Simulation summary

We ran r2SCAN meta-GGA on rhombohedral Ca3Sc2O6 (11-20) [#167] and found that its surface formation energy is 1.0 J/m^2. When the (001) surface of V6InSn [Amm2] is calculated with r2SCAN meta-GGA, the surface formation energy is 1.6 J/m^2. We ran r2SCAN meta-GGA on tetragonal Ti4Mn2InAl (110) [#115] and found that its surface formation energy is 1.9 J/m^2. When the (110) surface of Cs2SbCl6 [I41/amd] is calculated with r2SCAN meta-GGA, the surface formation energy is 0.1 J/m^2. We ran r2SCAN meta-GGA on cubic LiRh2Al (100) [#225] and found that its surface formation energy is 2.0 J/m^2. We ran r2SCAN+rVV10 on L21 Co2FeSi (211) and found that its surface formation energy is 3.0 J/m^2. We ran r2SCAN meta-GGA on the (114) surface of Rh2FeSb [I4/mmm] and found that its surface formation energy is 1.4 J/m^2. When orthorhombic LaTcO2N (101) [#62] is calculated with r2SCAN meta-GGA, the surface formation energy is 1.4 J/m^2. When the (111) surface of orthorhombic RbAu (rubidium auride) [#63] is calculated with r2SCAN meta-GGA, the surface formation energy is 0.2 J/m^2. When tetragonal CdIn2SiAs4 (110) [#121] is calculated with r2SCAN+rVV10, the surface formation energy is 0.7 J/m^2. When hexagonal ScOs2BC2 (10-12) [#194] is calculated with r2SCAN meta-GGA, the surface formation energy is 2.0 J/m^2. When orthorhombic Hf2Ta2HgSi (011) [#22] is calculated with r2SCAN meta-GGA, the surface formation energy is 2.0 J/m^2. We ran r2SCAN meta-GGA on tetragonal Zr2Co2In (100) [#127] and found that its surface formation energy is 1.9 J/m^2. When tetragonal Fe4Rh3Pd (100) [#123] is calculated with r2SCAN meta-GGA, the surface formation energy is 2.1 J/m^2. We ran r2SCAN meta-GGA on tetragonal BaTi2Bi2 (103) [#139] and found that its surface formation energy is 0.6 J/m^2. When tetragonal Ba(O2)Cl (112) [#115] is calculated with r2SCAN meta-GGA, the surface formation energy is 0.1 J/m^2.